Calculated properties

Crystal; Space group; Case; Functional; Remark; Result
elementary step Si₃H₈* ⟶ SiH₃SiH₂* + SiH₃* on CoSi₂(111) (Si termination) precovered with 1.8 PF₃/nm²; -; 1.12 nm² cell; harmonic transition-state theory on optB88-vdW//rev-vdW-DF2; "the same calculation in rev-vdW-DF2 missed its lab check on clean surfaces' barriers; an adsorbed state may be short-lived"; log10 k_b (s⁻¹ per site, unit coverages) at 300 °C -4.5
Ge4SeS3; P-1; Br on S's site, an ordered alloy, on the 2i site with 3 Ge neighbours at a mean 2.44 Å; r2SCAN+rVV10 with HSE06 band edges; this method missed its lab check; "highest stable charge state 1 e; lowest stable defect charge state -1 e"
α-GaN; -; Li dopant on a Ga site complexed with a Be interstitial defect, charge +1, spin 1/2, about Cs symmetry, nucleus: Ga with 4 N at 1.94 to 1.95 Å, 4.73 Å from the atom with the most spin, mean of 2 alike; DFT-HSE06; the isotropic part lacks core polarization; "⁶⁹Ga A-tensor eigenvalue of least magnitude -1.41 MHz; intermediate-magnitude principal value of the ⁶⁹Ga hyperfine tensor -7.86 MHz; principal value of A(⁶⁹Ga) with the greatest magnitude -8.03 MHz"
monoclinic ZrO₂; P2₁/c; vanadium dopant on a Zr site, charge +2, spin 1/2, about C1 symmetry, nucleus: O with 3 Zr at 2.05 to 2.16 Å, 2.61 Å from the atom with the most spin; r2SCAN on HSE06 geometries; a lower, rearranged state exists; "nuclear quadrupole coupling constant of ¹⁷O -1.15 MHz; net unpaired spin inside the atomic Voronoi polyhedron 0.102 electrons"
the aqueous cleavage of the Si-O bond of Si(OH)3-OGa(OH)2(H2O) (a cluster model of a silicate of Ga) by water (helped by H3PO4); -; 3 further explicit waters, etchant at 1 mol/L, an alternative to the lowest path found, associative path; r2SCAN-D4/SMD//B3LYP-D4; "this method missed its lab check; the metal has fewer neighbors than in many solids, so may react far more easily than its film; the metal may hold too few waters; forms with a further bridge, which can be much lower, were left out"; overall free-energy barrier ΔG‡ (25 °C, largest climb from the reactants or any earlier minimum) 67.7 kJ/mol
Hf₀.₅Zr₀.₅O₂ (polar orthorhombic Pca2₁) doped with Mg on 6.25% of the cation sublattice and charge-balanced by vacancies on 3.12% of O sites; -; clamped to the polar phase's (001) plane at 0% biaxial strain, in its own lowest orientation, one quasi-random Hf15Zr15Mg2O62 cell; DFT (LDA); not checked against measurements; ΔE relative to the polar Pca2_1 film 0.0 meV per formula unit
an extra Ge atom in amorphous Ta3N5; -; Fermi level at mid-gap; HSE06 on r2SCAN geometries; "not checked against measurements; a learned potential made the glass"; preferred charge state 4 e
beta-Ga₂O₃; -; C dopant on an O site complexed with an O monovacancy, on the O site with 4 Ga neighbours at a mean 2.01 Å and the O site with 3 Ga neighbours at a mean 1.87 Å, net spin 0 μB at charge +2 and 1 μB at charge +1, in a metastable form at charge +1; HSE06 + one-dimensional multiphonon theory; "one charge is never the lowest (negative U); one vibration describes it poorly; from an extrapolated curve; other routes probably dominate; such values missed their lab check badly, and real capture can be far faster"; "direct nonradiative multiphonon electron capture cross section at room temperature, initial charge state +2 1.5e-17 cm²; direct nonradiative multiphonon electron capture cross section at T = 150 K, initial charge state +2 1.8e-22 cm²; direct nonradiative multiphonon electron capture cross section at T = 450 K, initial charge state +2 7.5e-16 cm²; nonradiative electron capture coefficient at room temperature, direct multiphonon emission, for a center initially in charge state +2 3.4e-10 cm³/s; E_a of the electron capture cross section around 300 K, defect initially in charge state +2 0.30 eV"
unsupported (100) nanosheet comprising 8 cationic layers of t-Hf₀.₅Zr₀.₅O₂ (P42/nmc); -; indexed on a 3.6 × 3.6 × 5.2 Å cell, Hf and Zr in alternate planes, with 5 H2O taken up on each face per 37 Å² cell; r2SCAN+rVV10; "not checked against measurements; it may have no barrier to the lower form; some molecules are loosely bound and turn easily; sensitive to the arrangement of H; only metastable"; magnitude of the vacuum-level offset between the two faces 0.02 eV
adsorbed BF₃ on Rh(100); -; -; RPBE//rev-vdW-DF2; the same calculation in rev-vdW-DF2 missed its lab check; "adsorption energy E_ads (negative = bound) 0.10 eV; formation energy referenced to gas-phase HF, BH₃ and H₂ -3.70 eV"
adsorbate-free W (110) facet; -; O atom (bonded to 3 W of the surface) of reacted SOCl2 (split into S (on W), O (on W) and 2 × Cl (on W)), coverage 0.88 per nm²; RPBE ΔSCF on r2SCAN+rVV10 geometries; "not checked against measurements; other products may be lower"; O 1s BE shift (after adding the work function of the surface without adsorbates, reference: O attached to S in SOCl₂ vapor) -3.74 eV
cubic Ga₃AlP₄; P4̄3m; Cd dopant on an Al site, an ordered alloy; r2SCAN with HSE06 band edges; "a further charge may be stable; this method missed its lab check"; "highest stable charge state 0.00 e; lowest stable defect charge state -1 e"
ZB GaAs; -; Be dopant on a Ga site complexed with a S dopant on an As site, charge 0, C3v symmetry, atom: the defect's Be, with 1 S and 3 As as neighbours; DFT-r2SCAN; -; "Einstein frequency along the stiffest axis (all other atoms fixed) 458 cm⁻¹; single-atom vibrational frequency along the axis of intermediate stiffness with all other atoms frozen 458 cm⁻¹; single-atom vibrational frequency in the softest direction with all other atoms frozen 345 cm⁻¹"
BPSG with an atomic ratio B:P:Si = 3:2:14 (modeled as Si₂₈B₆P₄O₇₅); -; reaction P-O + HBr → P-Br + H-O of one molecule with one P-O bond, at one 1.56 Å bond picked as typical, with the attacked P bonded to 4 O, and the leaving O to 1 P and 1 Si at an angle of 143° to the bond; r2SCAN on r2SCAN+rVV10 geometries; "not checked against measurements; the glass is a bond-switching model; includes a lasting rearrangement of the glass"; energy of the unreacted molecule adjacent to the bond vs. the isolated molecule and guest-free glass -0.11 eV
Nb(110) at zero adsorbate coverage; -; removal of one surface atom as Nb(g), 0.92 nm² cell; RPBE//r2SCAN+rVV10; "not checked against measurements; an upper bound"; energy required for removal at the least strongly held site found, any ligands being taken from the surface 7.62 eV
vacant O site in amorphous In–Ga oxide (In:Ga = 1:1); -; mean over sites; DD-PBE0 + transition-state theory with r2SCAN prefactors; "a learned potential made the glass; not checked against measurements; in r2SCAN it would probably ionise first at most sites; a larger cell would probably lower r2SCAN's barrier at most sites"; base-10 logarithm of the transition-state-theory rate (per second) for the lowest-barrier vacancy hop, q = 0, 400 °C 0.3
wurtzite AlN; P63mc; Hf on Al's site next to a vacancy of N, net spin 1 μB at charge +1 and 2 μB at charge 0; DD-r2SCAN; such barriers missed their lab check, and real ones can be far lower; "classical barrier to electron trapping by the defect in charge state +1, from configuration-coordinate curves 1.58 eV; Marcus barrier for conduction-band electron capture by the +1 charge state 1.39 eV"
monoclinic HfO₂; -; Ti dopant on a Hf site complexed with an O monovacancy, on the O site with 3 Hf neighbours at a mean 2.08 Å, net spin 2 μB at charge 0 and 1 μB at charge -1, in a metastable form at charge -1; DD-r2SCAN; such values missed their lab check; "Franck–Condon relaxation energy in charge state 0 after a vertical transition from charge state -1 1.03 eV; dimensionless Huang–Rhys coupling constant S for the defect relaxing in charge state 0 from its charge -1 geometry 32; effective phonon energy at charge 0, 0/-1 configuration coordinate 26 meV; Franck–Condon relaxation energy in charge state -1 after a vertical transition from charge state 0 0.87 eV; dimensionless Huang–Rhys coupling constant S for the defect relaxing in charge state -1 from its charge 0 geometry 28; effective phonon energy at charge -1, 0/-1 configuration coordinate 24 meV"
reaction Pt(acac)2(g) + 4 chd(g) → Pt(s) + 2 Hacac(g) + 4 C6H6(g) + 3 H2(g); -; Hacac: acetylacetone (enol), acac: acetylacetonate, chd: 1,3-cyclohexadiene; optB88-vdW//rev-vdW-DF2; this method missed its lab check, putting depositions too far uphill; "electronic reaction energy ΔE_r -2.36 eV; reaction free energy ΔG(T = 200 °C, p_i = 1 bar for each gas) -5.47 eV; reaction free energy ΔG(T = 300 °C, p_i = 1 bar for each gas) -5.97 eV; reaction free energy ΔG(T = 400 °C, p_i = 1 bar for each gas) -6.49 eV"
gaseous SnCl4(OH2); -; name: aquatetrachlorotin; binary-encounter-Bethe (BEB) theory on G0W0 levels//ωB97X-D3(BJ); not checked against measurements; "⟨σ_ion v⟩ for Maxwellian electrons at kT_e = 2 eV 3.1e-16 m³/s; ⟨σ_ion v⟩ for Maxwellian electrons at kT_e = 3 eV 3.2e-15 m³/s; ⟨σ_ion v⟩ for Maxwellian electrons at kT_e = 5 eV 2.4e-14 m³/s; ⟨σ_ion v⟩ for Maxwellian electrons at kT_e = 10 eV 1.3e-13 m³/s"
the reaction Ti(N(CH3)2)2Cl2* → Ti(N(CH3)2)2Cl* + Cl* on Si/Ti-terminated C54-TiSi2(131) (axes a < b < c); -; -; r2SCAN+rVV10//rev-vdW-DF2; this method puts whole depositions too far uphill; surface reaction energy ΔE, each adsorbate in its own cell -0.91 eV
first intermediate in the aqueous cleavage of the Si-Si bond of SiH(OH)-SiH2 in the ring SiH(OH)(SiH2)5 (a cluster model of amorphous silicon) by OH⁻; -; "3 further explicit waters, etchant at 1 mol/L, associative path; at this point: adduct"; B3LYP-D4/C-PCM; -; Si(central)–Si(leaving) bond length 2.359 Å
N vacancy near the interface of SiO2 on Si3N4 (model 2); -; 4.9 Å into the amorphous Si3N4 from interface 2, at a site bonded to 3 Si; DFT-r2SCAN; "one site in one model; the carrier is trapped on other atoms nearby; its rebonding leaves an atom further out short of a bond; the same calculation in HSE06 missed its lab check"; effective correlation energy U_eff at charge state +2 -0.57 eV
elementary step Al(N(CH₃)₂)3Cl* → Al(N(CH₃)₂)2Cl* + N(CH₃)₂* over the Al-terminated (100) surface of NiAl; -; -; optB88-vdW//rev-vdW-DF2; the same calculation in rev-vdW-DF2 missed its lab check; activation barrier relative to the adsorbed reactant 0.73 eV
cubic OsAl; Pm3̄m; isolated [100] nanowire with a diameter of 0.59 nm, made, 6 atoms per repeat, as Al3Os3; DFT-r2SCAN; "magnetic here, unlike the bulk, perhaps spuriously; its moments gain little, and may vanish with more k-points"; "maximum atomic magnetic moment 0.80 μB; lowest site magnetic moment (largest moment taken as positive) -0.01 μB; Σμ_i over all atoms in the 6-atom cell 1.85 μB"
non-crystalline In–Ga–Zn oxide with [In]:[Ga]:[Zn] = 1:1:2; -; "Zn atom (bonded to 5 O; 3.91 Å from the defect) at an O vacancy (charge 0; the missing O was bonded to 2 Ga and 1 Zn; nearest metals Zn at 1.5 Å, Ga at 1.8 Å, Ga at 2.1 Å, Zn at 3.1 Å and Zn at 3.3 Å)"; DFT-r2SCAN; "not checked against measurements; a learned potential made the glass; includes a lasting rearrangement of the glass; with the core hole its sign may differ"; "initial-state contribution to the Zn 1s binding energy shift from the average over Zn atoms in the defect-free film -0.37 eV; initial-state chemical shift of the Zn 1s XPS binding energy from the same atom's defect-free value -0.12 eV"
Os adatom on Ni(111); -; -; RPBE; the same calculation in r2SCAN+rVV10 missed its lab check on metal adatoms; energy of adsorption from the free atom (negative for stable adsorption) -4.580 eV
zinc blende SiC; -; Mg dopant on a C site, neutral, Mg relaxed off the site, like an interstitial beside a vacancy, 1e20 defects/cm³; HSE06 (partly with r2SCAN force constants) + T-matrix and Boltzmann transport; "the same calculation in r2SCAN missed its lab check; may not be converged in the phonon mesh; from a small supercell, whose images affect the defect strongly"; "drop in κ_lat at room temperature 66 %; 300 K thermal resistivity rise due to defects 3.5 m K/kW"
non-crystalline In–Ga–Zn oxide with [In]:[Ga]:[Zn] = 3:1:1; -; mean spectrum of 64 random O atoms, defect-free, 1 eV broadening, energy scale calibrated to ZnO's measured peak; r2SCAN with a full core hole; "such values missed their lab check; a learned potential made the glass"; "O K-edge absorption threshold (taken at a cross-section of 0.25 Mb) 531.73 eV; O K-edge XAS centroid (528–548 eV) 538.40 eV; oxygen K-edge absorption peak energy (1st of 2 peaks) 533.9 eV; O K-edge XAS peak position (peak 2 of 2) 537.8 eV"
SiH₂Cl₂ adsorbed on Ni-terminated δ-Ni₂Si(100) (axes b < a < c) precovered with 5.7 CO per nm²; -; 1.05 nm² cell; rev-vdW-DF2; "this method missed its lab check on clean surfaces; the layer rearranges into a higher form than its reference, and a lower one may exist; an adsorbed state may be short-lived; it may split as it lands"; ΔE_ads relative to the clean surface (positive = weaker adsorption) 0.56 eV
product complex of the gas-phase protolysis Mo(N(CH3)2)4 + CH3CH(CH3)OH → Mo(CH3CH(CH3)O)(N(CH3)2)3 + HN(CH3)2; -; singlet; ωB97X-D3(BJ); -; "scissile Mo–N bond distance 2.53 Å; MBO of the Mo–N bond that breaks in the reaction 0.23; scissile H–O bond distance 2.14 Å; MBO of the H–O bond that breaks in the reaction 0.00; Mo–O distance (bond formed in the reaction) 1.95 Å; molybdenum-oxygen bond order from Mayer analysis for the bond that the reaction forms 0.81"
bare hexagonal La2O3(0001); -; C atom (bonded to N and 2 C, and to La of the surface) of intact adsorbed aniline, coverage 0.83 per nm²; HSE06 ΔSCF on r2SCAN+rVV10 geometries; "not checked against measurements; a little less sure, as it converged slowly"; C 1s CLS (ref. C bonded to N and 2 C in gaseous aniline) -0.32 eV